Relaxed structures from a DFT study of a Si vacancy near the interface of nitrided SiO2 on the polar faces of 4H-SiC

They can include metastable forms and reference structures, such as a clean host or a free molecule. Learned potentials proposed many of the starting structures, and made any amorphous part.

A periodic cell (C83H3N13O62Si121, charge -4), relaxed in HSE06:
282
Lattice="11.0972 0 0 -0.4268 11.089 0 -0.4669 -0.38 26.8402" pbc="T T T"
C 7.993 0.709 0.552
C 2.034 2.07 0.728
C 3.288 7.296 0.699
C 0.204 7.95 0.685
C 10.132 2.946 0.816
C 6.332 6.525 0.761
N 5.009 1.385 0.939
C 1.217 5.067 0.878
N 8.375 8.794 0.9
N 5.407 9.573 0.883
N 10.548 10.977 0.911
N 7.097 3.617 0.984
N 4.196 4.292 0.987
N 9.249 5.83 1.017
N 2.453 10.257 0.956
Si 9.733 1.139 1.333
Si 5.025 7.862 1.311
Si 1.994 8.557 1.35
Si 10.048 9.294 1.32
Si 7.106 10.014 1.282
Si 1.581 0.331 1.385
Si 6.685 1.91 1.372
Si 3.764 2.597 1.391
Si 0.768 3.341 1.448
Si 2.947 5.524 1.449
Si 8.046 7.083 1.422
Si 4.142 10.765 1.391
Si 8.776 4.144 1.456
Si 5.844 4.785 1.46
Si -0.16 6.257 1.485
C 9.686 1.142 3.221
C 6.714 1.865 3.249
C 4.994 7.783 3.209
C 1.994 8.505 3.234
C 10.128 9.246 3.216
C 7.131 10.04 3.193
C 1.581 0.388 3.258
C 3.716 2.599 3.269
C 0.749 3.343 3.301
C 8.833 4.096 3.308
C 5.858 4.838 3.311
C 2.885 5.574 3.303
C -0.118 6.298 3.323
C 7.979 7.065 3.283
C 4.144 10.742 3.261
Si 6.278 0.15 3.901
Si 3.29 0.878 3.916
Si 0.303 1.613 3.907
Si 8.41 2.361 3.912
Si 5.431 3.099 3.92
Si 2.457 3.838 3.933
Si 10.549 4.572 3.942
Si 7.558 5.337 3.943
Si 4.586 6.072 3.928
Si 1.592 6.796 3.93
Si 9.69 7.548 3.925
Si 6.701 8.307 3.881
Si 3.711 9.015 3.889
Si 0.724 9.747 3.895
Si 8.841 10.495 3.868
C 6.277 0.149 5.782
C 3.293 0.883 5.79
C 0.303 1.617 5.778
C 8.415 2.361 5.785
C 5.437 3.105 5.79
C 2.451 3.844 5.795
C 10.55 4.581 5.8
C 7.559 5.335 5.803
C 4.585 6.074 5.795
C 1.59 6.801 5.799
C 9.69 7.548 5.792
C 6.699 8.294 5.768
C 3.713 9.013 5.776
C 0.73 9.745 5.773
C 8.839 10.49 5.754
Si 1.584 0.378 6.424
Si 9.693 1.119 6.415
Si 6.71 1.87 6.439
Si 3.732 2.611 6.431
Si 0.738 3.347 6.425
Si 8.836 4.096 6.427
Si 5.855 4.835 6.446
Si 2.879 5.573 6.434
Si -0.126 6.317 6.433
Si 7.982 7.06 6.439
Si 5 7.796 6.44
Si 10.121 9.269 6.437
Si 7.131 10.01 6.427
Si 4.142 10.738 6.439
Si 2.01 8.524 6.451
C 1.587 0.376 8.276
C 9.693 1.116 8.268
C 6.709 1.875 8.306
C 3.741 2.617 8.281
C 0.737 3.355 8.275
C 8.829 4.104 8.277
C 5.852 4.836 8.312
C 2.884 5.572 8.283
C -0.131 6.325 8.283
C 7.985 7.054 8.304
C 5.002 7.791 8.303
C 2.011 8.522 8.319
C 10.122 9.273 8.301
C 7.128 10.009 8.292
C 4.14 10.737 8.31
Si 2.038 2.096 8.9
Si 10.097 2.85 8.879
Si 1.17 5.117 8.905
Si -0.112 -0.095 8.971
Si 7.991 0.64 8.954
Si 4.996 1.375 8.961
Si 7.135 3.606 8.957
Si 4.146 4.34 8.973
Si 9.274 5.821 8.958
Si 6.279 6.564 8.973
Si 3.298 7.289 8.98
Si 0.297 8.039 8.991
Si 8.412 8.784 8.96
Si 5.423 9.507 8.973
Si 2.427 10.245 8.997
C 2.047 2.094 10.719
C 10.088 2.852 10.705
C 1.175 5.138 10.738
C -0.107 -0.08 10.833
C 7.99 0.647 10.825
C 4.992 1.375 10.832
C 7.144 3.611 10.831
C 9.279 5.817 10.836
C 6.287 6.561 10.848
C 3.296 7.278 10.837
C 8.409 8.792 10.806
C 5.415 9.498 10.849
C 4.154 4.341 10.856
C 0.279 8.035 10.859
C 2.418 10.239 10.869
Si 0.745 3.359 11.141
Si 9.723 1.15 11.453
Si 6.7 1.88 11.451
Si 3.695 2.608 11.481
Si 8.88 4.081 11.456
Si 5.87 4.84 11.496
Si 2.852 5.569 11.518
Si -0.108 6.31 11.523
Si 8.009 7.078 11.47
Si 4.981 7.766 11.528
Si 7.129 10.005 11.477
Si 4.12 10.728 11.491
Si 1.588 0.405 11.59
Si 1.978 8.505 11.574
Si 10.127 9.303 11.557
C 0.72 3.401 12.848
C 9.731 1.199 13.324
C 6.687 1.896 13.307
C 8.027 7.066 13.325
C 2.071 8.356 13.332
C 10 9.307 13.329
C 7.098 10.043 13.345
C 1.623 0.606 13.385
C 3.727 2.632 13.367
C 8.909 4.068 13.357
C 5.921 4.848 13.395
C 2.836 5.485 13.445
C -0.122 6.28 13.443
C 5.002 7.74 13.438
C 4.115 10.716 13.356
Si 0.404 1.854 13.836
Si 6.231 0.157 13.923
Si 8.422 2.365 13.911
Si 2.225 3.733 13.86
Si -0.352 4.427 13.893
Si 7.678 5.359 13.919
Si 3.617 8.971 13.946
Si 8.868 10.537 13.928
Si 3.269 0.884 13.974
Si 5.426 3.145 13.967
Si 4.553 5.985 14.045
Si 9.737 7.678 13.979
Si 6.727 8.284 13.965
Si 1.582 6.791 14.07
C 0.757 3.314 15.148
H 6.753 8.288 15.448
O 7.955 5.461 15.54
O 3.63 1.001 15.61
O 8.376 2.203 15.557
O 3.482 8.94 15.58
O 8.553 10.748 15.571
N 6.298 0.417 15.674
N 5.384 3.108 15.741
O 4.568 5.681 15.698
N 9.594 7.763 15.726
N 1.588 6.819 15.873
Si 7.926 0.749 16.144
Si 5.048 1.463 16.241
H 0.757 3.273 16.236
Si 2.099 8.501 16.344
Si 9.039 6.303 16.406
N 0.807 9.524 16.421
Si 4.999 4.483 16.704
O 10.366 5.351 16.666
Si -0.539 8.717 16.867
Si 0.609 6.195 17.147
O 7.924 0.854 17.745
O 6.085 5.135 17.744
O 3.899 3.904 17.816
O 8.251 6.665 17.76
O 2.771 8.193 17.84
O 4.923 1.504 17.88
O -0.091 7.465 17.907
O 9.602 9.479 18.003
Si 6.888 6.303 18.494
O 1.17 5.536 18.593
Si 3.97 2.542 18.685
O 6.002 7.65 18.695
O 0.279 0.524 18.805
O 2.506 1.895 18.887
Si 7.633 0.381 19.231
Si 9.969 10.395 19.243
Si 2.53 8.752 19.294
O 6.073 10.306 19.327
O 2.118 10.321 19.351
Si 1.743 0.62 19.471
Si 5.561 8.807 19.723
O 9.023 -0.131 19.845
O 7.408 5.78 19.944
Si 0.658 6.369 19.915
O 3.986 8.749 20.036
O 7.336 1.717 20.112
O 10.123 6.163 20.139
O 1.464 7.793 20.086
O 4.542 2.748 20.197
O -0.428 9.777 20.629
Si 8.784 5.484 20.726
O 8.888 3.851 20.857
O 1.465 0.808 21.093
O 6.261 8.435 21.14
Si 7.859 2.681 21.3
O 1.15 5.667 21.351
Si 5.077 2.586 21.692
Si 0.215 10.693 21.805
O 6.489 3.364 21.864
O 5.407 1.06 22.159
O 8.55 6.069 22.221
O 7.686 10.351 22.195
O 8.563 1.813 22.486
Si 6.64 9.175 22.493
O 3.961 3.098 22.737
O 10.564 0.16 22.763
O 1.24 9.939 22.825
Si 1.264 5.783 22.934
Si 8.994 0.339 22.989
O 5.364 9.814 23.25
O 2.313 6.909 23.443
Si 5.3 0.226 23.533
O 1.816 4.376 23.497
Si 7.723 6.562 23.484
O 7.317 8.109 23.46
O 6.39 5.665 23.692
O -0.102 6.115 23.738
O 3.75 0.186 23.913
Si 3.159 3.664 24
Si 2.032 10.358 24.167
O 8.654 0.037 24.569
O 4.562 7.305 24.648
O 6.165 0.862 24.771
O 4.171 4.679 24.753
Si 5.269 5.856 24.825
O 8.633 6.502 24.803
Si 2.966 7.509 24.777
O 2.537 9.038 24.928
O 2.624 2.552 25.048
O 1.527 0.143 25.149
Si 10.129 6.046 25.097
O -0.053 2.159 25.233
O 8.279 2.375 25.364
Si 7.621 0.868 25.515
O 9.996 4.467 25.48
Si 1.428 1.662 25.697
Si 9.74 2.914 25.847
O 2.549 6.708 26.133
O -0.304 7.147 26.127
O 6.072 5.881 26.216
H 0.792 4.692 26.63

A periodic cell (C83H3N13O62Si121), relaxed in HSE06:
282
Lattice="11.0972 0 0 -0.4268 11.089 0 -0.4669 -0.38 26.8402" pbc="T T T"
C 7.994 0.698 0.563
C 2.036 2.062 0.727
C 3.295 7.296 0.713
C 0.21 7.942 0.701
C 10.133 2.941 0.822
C 6.341 6.515 0.774
C 1.219 5.058 0.886
N 8.381 8.782 0.919
N 5.414 9.562 0.9
N 10.55 10.966 0.924
N 5.014 1.373 0.955
N 7.103 3.604 1.004
N 4.202 4.281 1
N 9.253 5.82 1.04
N 2.458 10.245 0.968
Si 9.736 1.13 1.33
Si 5.034 7.851 1.316
Si 10.053 9.283 1.324
Si 7.112 10.003 1.283
Si 1.585 0.322 1.379
Si 6.689 1.898 1.378
Si 3.767 2.586 1.388
Si 0.77 3.331 1.447
Si 2.953 5.515 1.445
Si 8.053 7.072 1.432
Si 1.998 8.547 1.36
Si 4.147 10.754 1.392
Si 8.782 4.133 1.465
Si 5.85 4.774 1.464
Si -0.155 6.246 1.493
C 9.692 1.126 3.234
C 5.003 7.766 3.225
C 10.136 9.231 3.233
C 7.141 10.023 3.209
C 1.587 0.373 3.268
C 6.721 1.849 3.266
C 3.721 2.585 3.279
C 0.754 3.329 3.312
C 8.841 4.082 3.329
C 5.865 4.822 3.327
C 2.89 5.559 3.312
C -0.111 6.282 3.342
C 7.988 7.05 3.304
C 2 8.491 3.252
C 4.152 10.726 3.274
Si 6.288 0.132 3.899
Si 3.296 0.863 3.91
Si 0.309 1.599 3.902
Si 8.418 2.345 3.911
Si 5.435 3.081 3.918
Si 2.462 3.822 3.929
Si 10.558 4.556 3.948
Si 7.566 5.322 3.946
Si 4.591 6.055 3.926
Si 1.6 6.78 3.93
Si 9.7 7.531 3.93
Si 6.709 8.291 3.883
Si 3.719 8.998 3.885
Si 0.731 9.732 3.894
Si 8.85 10.478 3.868
C 6.293 0.125 5.796
C 3.301 0.861 5.8
C 0.31 1.598 5.791
C 8.426 2.341 5.8
C 5.442 3.08 5.804
C 2.457 3.822 5.809
C 10.564 4.564 5.829
C 7.568 5.315 5.824
C 4.59 6.05 5.809
C 1.601 6.78 5.817
C 9.703 7.526 5.816
C 6.709 8.271 5.787
C 3.724 8.992 5.788
C 0.74 9.725 5.789
C 8.854 10.465 5.776
Si 1.591 0.36 6.406
Si 9.702 1.098 6.407
Si 6.721 1.848 6.426
Si 3.735 2.587 6.422
Si 0.748 3.323 6.426
Si 8.846 4.075 6.423
Si 5.861 4.809 6.434
Si 2.886 5.548 6.428
Si -0.11 6.3 6.441
Si 7.994 7.041 6.436
Si 5.008 7.771 6.428
Si 2.022 8.502 6.438
Si 10.138 9.242 6.437
Si 7.146 9.985 6.422
Si 4.156 10.717 6.42
C 1.592 0.35 8.28
C 9.702 1.089 8.285
C 6.723 1.85 8.31
C 3.737 2.586 8.3
C 0.749 3.319 8.31
C 8.843 4.08 8.293
C 5.857 4.802 8.319
C 2.888 5.54 8.303
C -0.107 6.308 8.326
C 8.002 7.035 8.327
C 5.011 7.758 8.313
C 2.032 8.499 8.332
C 10.15 9.239 8.339
C 7.149 9.976 8.316
C 4.16 10.715 8.31
Si -0.103 -0.12 8.944
Si 7.997 0.614 8.941
Si 5.012 1.358 8.933
Si 2.041 2.052 8.906
Si 10.103 2.823 8.876
Si 7.145 3.579 8.942
Si 1.178 5.076 8.913
Si 9.289 5.796 8.948
Si 6.292 6.526 8.943
Si 5.437 9.477 8.946
Si 2.446 10.229 8.949
Si 4.151 4.305 8.96
Si 3.306 7.254 8.957
Si 0.344 8.02 9.016
Si 8.441 8.759 8.965
C 10.087 2.817 10.724
C -0.109 -0.113 10.845
C 7.992 0.615 10.837
C 5.01 1.37 10.815
C 2.037 2.023 10.777
C 7.152 3.583 10.834
C 1.173 5.077 10.777
C 9.299 5.795 10.845
C 6.307 6.51 10.828
C 3.322 7.212 10.841
C 5.428 9.46 10.841
C 2.448 10.245 10.833
C 4.147 4.289 10.872
C 8.457 8.765 10.87
C 0.386 8.028 10.972
Si 0.733 3.301 11.164
Si 9.707 1.126 11.441
Si 6.705 1.861 11.44
Si 8.875 4.054 11.441
Si 8.008 7.028 11.438
Si 4.159 10.743 11.425
Si 1.576 0.325 11.525
Si 3.695 2.557 11.476
Si 5.867 4.794 11.478
Si 2.854 5.51 11.497
Si -0.096 6.27 11.515
Si 5.016 7.703 11.465
Si 10.177 9.277 11.522
Si 7.13 9.978 11.458
Si 2.188 8.522 11.595
C 0.714 3.261 12.891
C 9.694 1.154 13.34
C 6.664 1.863 13.31
C 7.989 7.052 13.295
C 7.092 9.983 13.345
C 4.143 10.721 13.293
C 3.623 2.513 13.391
C 8.883 4.029 13.356
C 5.878 4.792 13.392
C 2.811 5.447 13.441
C 4.96 7.67 13.374
C -0.172 6.205 13.455
Si 3.588 8.947 13.542
C 10.203 9.379 13.467
C 1.474 0.153 13.601
Si 6.229 0.143 13.942
Si 0.315 1.779 13.932
Si 8.374 2.347 13.918
Si 2.185 3.674 13.906
Si -0.401 4.333 13.911
Si 7.642 5.311 13.912
Si 9.672 7.586 13.95
Si 3.27 0.751 14.044
Si 5.378 3.079 13.991
Si 4.534 5.938 14.047
Si 6.662 8.239 13.961
Si 8.767 10.556 13.955
Si 1.508 6.652 14.083
C 0.335 9.927 14.18
O 3.1 8.985 15.096
C 0.696 3.259 15.208
H 6.654 8.232 15.441
O 7.903 5.427 15.532
O 8.36 2.188 15.556
N 9.379 7.787 15.642
N 0.467 9.562 15.574
O 8.52 10.737 15.59
N 6.27 0.402 15.691
O 3.614 0.893 15.653
O 4.539 5.672 15.694
N 5.323 3.082 15.754
N 1.534 6.876 15.822
Si 1.896 8.584 16.062
Si 7.886 0.761 16.189
Si 5.014 1.443 16.3
H 0.674 3.241 16.296
Si 8.925 6.318 16.404
Si 10.296 8.868 16.608
Si 4.998 4.491 16.73
O 10.322 5.497 16.67
Si 0.534 6.36 17.141
O -0.005 7.833 17.599
O 2.434 8.819 17.556
O 6.112 5.17 17.712
O 7.894 0.9 17.763
O 3.912 3.951 17.847
O 8.22 6.745 17.757
O 9.662 9.748 17.811
O 4.846 1.516 17.915
Si 6.871 6.337 18.525
O 1.089 5.757 18.556
O 6.001 7.689 18.673
O 0.275 0.669 18.771
Si 3.97 2.609 18.764
O 2.463 2.077 18.986
Si 2.417 8.982 19.16
Si 9.985 10.516 19.195
Si 7.609 0.419 19.266
O 6.041 10.355 19.29
O 2.091 10.536 19.434
Si 1.677 0.817 19.573
O 3.908 8.774 19.712
Si 5.505 8.861 19.67
O 9.002 -0.162 19.798
O 7.426 5.817 19.942
O 1.41 7.934 19.9
Si 0.658 6.479 19.981
O 7.376 1.767 20.118
O 10.122 6.267 20.11
O 4.609 2.794 20.227
O -0.392 9.85 20.525
Si 8.803 5.53 20.743
O 8.93 3.9 20.837
O 6.048 8.501 21.14
O 1.308 0.944 21.158
Si 7.91 2.726 21.319
O 1.195 5.827 21.366
Si 5.134 2.627 21.743
Si 0.169 10.713 21.808
O 6.546 3.411 21.883
O 7.546 10.42 22.125
O 5.46 1.096 22.182
O 8.57 6.108 22.223
O 8.628 1.832 22.466
Si 6.539 9.219 22.484
O 10.47 0.014 22.762
O 4.005 3.131 22.762
O 1.251 9.979 22.769
Si 8.919 0.32 22.973
Si 1.295 5.839 22.977
O 5.303 9.841 23.307
O 1.851 4.406 23.436
O 7.305 8.149 23.371
Si 7.724 6.611 23.482
O 2.34 6.959 23.47
Si 5.275 0.273 23.564
O 6.4 5.708 23.699
O -0.088 6.126 23.751
O 3.708 0.27 23.862
Si 3.172 3.698 24.011
Si 2.024 10.402 24.137
O 8.565 0.013 24.539
O 4.59 7.345 24.696
O 6.117 0.9 24.817
O 4.167 4.723 24.768
Si 5.284 5.885 24.843
O 8.647 6.584 24.789
Si 2.996 7.567 24.804
O 2.564 9.101 24.903
O 1.503 0.17 25.116
O 2.609 2.597 25.054
Si 10.121 6.066 25.104
O -0.058 2.19 25.232
O 8.277 2.361 25.368
Si 7.591 0.87 25.525
O 9.952 4.489 25.481
Si 1.421 1.684 25.687
Si 9.728 2.926 25.846
O 2.543 6.763 26.146
O -0.297 7.141 26.148
O 6.095 5.874 26.232
H 0.785 4.686 26.636
